r2SCAN+rVV10 gives MnGeTe₃ (R3̄, No. 148) a formation energy per atom of -0.28 eV atom⁻¹. optB88-vdW gives a (110) slab of La-Y-Ga compound LaYGa₂ (P4/mmm, No. 123) (15.3 Å film) a work function φ of 3.42 eV. HSE predicts that a (110) slab of CsCl-type TlLa (Pm3̄m, No. 221) (11.1 Å film) has a density of states within about 0.2 eV of the Fermi energy of 0.624 states/eV per atom. r²SCAN predicts that a (001) slab of UAsS (P4/nmm, No. 129) (7.9 Å film) has a γ_surf of 0.58 J m-2. HSE gives the Sr-Ca-Pt-Au compound SrCaPtAu (F4̄3m, No. 216) a density of states within about 0.2 eV of the Fermi energy of 0.389 states/eV per atom and an average Fermi velocity of 8.073 10⁵ m/s. PET-MAD-S 1.6 (machine-learned potential) predicts that ZrW₃S₆Te₂ (Imm2, No. 44) (remark: doubtful: it includes the strain energy of another functional's geometry) has a formation energy per atom of -0.86 eV atom⁻¹. HSE gives a (110) slab of Ti-V-Cr compound TiV₂Cr (P4/mmm, No. 123) (4.1 Å film) a work function φ of 4.50 eV. HISS predicts that Te-site As (site 3 of 3) in ordered HfNbS₂.₅Te₁.₅ (Pm, No. 6) (1 in 6) has a density of states within about 0.4 eV of the Fermi energy of 0.321 states/eV per atom. r²SCAN predicts that a (001) slab of hafnium tantalum carbide Hf₂Ta₂C₃ (C2/m, No. 12) (15.9 Å film) has a theoretical band gap Eg of 0.00 eV. HSE gives In-site Sb (site 1 of 2) in indium telluride In₃Te₄ (R3̄m, No. 166) (1 in 12) a density of states within about 0.4 eV of the Fermi energy of 0.242 states/eV per atom. optB86b-vdW gives Ni-site Ir in Cu3Au-type SnNi₃ (1 in 24) a density of states within about 0.4 eV of the Fermi energy of 0.890 states/eV per atom. HSE predicts that the Ti-Cu compound TiCu₂ (P6₃/mmc, No. 194) has a density of states within about 0.4 eV of the Fermi energy of 0.464 states/eV per atom, a spin polarization around the Fermi energy of 2.70 % and a largest single-site spin moment (m_max) of 1.502 Bohr magnetons.